First-principles data

According to DFT (r2SCAN), C1 N3 Ti4 in Cmmm, no. 65 (+0.8% strain applied along the [010] axis) has a lattice parameter a of 6.019 Å, a unit-cell parameter b of 8.599 Å, a lattice constant c of 3.006 Å, a mass per unit volume of 5.239 g/cc, a mean nearest-neighbor separation of 2.123 Å and a shortest Ti–neighbor distance in the first coordination shell of 2.119 Å.

At the DFT (r2SCAN) level, Mg2Sc6O in Fm-3m shows a lattice parameter a of 9.097 Å, a mass per unit volume of 2.950 g/cc, a mean nearest-neighbor separation of 2.448 Å, a shortest Mg–neighbor distance in the first coordination shell of 3.216 Å and a longest Mg bond length in the first coordination shell of 3.216 Å.